Calculated properties

[r2SCAN] interstitial chlorine in amorphous InGaZnO₄ quenched at 3 K/ps, charge -1, as a chloride ion, with Cl bonded to Zn at 2.33 Å, Ga at 2.35 Å (remark: a learned potential made the glass): highest defect-mode frequency in the harmonic, fixed-host approximation = 284 cm-1, Bader charge q_Bader of that Cl = -0.64 e